Calculated properties

[r²SCAN] InGaZnO4 (amorphous, quench rate = 3 K/ps), O atom (bonded to 2 In, 1 Ga and 1 Zn at 1.96 to 2.35 Å), pristine, quenched model 3 (remark: such values missed their lab check; a learned potential made the glass): oxygen-17 quadrupolar coupling C_Q = 2.85 MHz, electric-field-gradient (EFG) asymmetry η = 0.84